Computed values

1. NiO(100) at zero adsorbate coverage, ligand transfer O* + SOCl2 → O-SOCl* + Cl*, which hands Cl to a top Ni atom (originally bonded to 5 O), surface area of 1.38 nm² per cell: HSE06-D3(BJ)//r2SCAN+rVV10 (remark: not checked against measurements; a higher saddle may lie on the way; a surface atom is also pulled from its site; the saddle covers only a later part of the step; the saddle may be that of another motion) activation barrier relative to the adsorbed state 0.83 eV